| compound | symmetry | method | Bader charge of O [e] |
|---|---|---|---|
| LiHgMoO4 | P-1 | DFT (PBEsol) | -1.03 |
| LiTcO4 | Fd-3m | DFT (r2SCAN) | -0.88 |
| orthorhombic Li$_2$CuO$_2$ | Immm | DFT (r2SCAN) | -1.40 |